{"compound": "N_O point defect close to the interface of amorphous SiO2 on amorphous InGaZnO4", "system": "1.3 Å into the a-InGaZnO4 from interface 1", "method": "TASK", "remark": "one site in one model; the same calculation in HSE06 missed its lab check", "transition level above valence band of amorphous InGaZnO4 (0/-1) [eV]": 1.32}
{"compound": "Ga vacancy with added H near the interface of amorphous HfO2 on amorphous InGaZnO4", "system": "1.0 Å into the a-InGaZnO4 from interface 1", "method": "TASK", "remark": "one site in one model; the glass itself may hold the carrier; includes a wider rearrangement of the stack; an unsure charge correction; its depth differs with its charge; the same calculation in HSE06 missed its lab check", "transition level above valence band of amorphous InGaZnO4 (+3/+1) [eV]": 0.46, "transition level above valence band of amorphous InGaZnO4 (+1/0) [eV]": 0.76}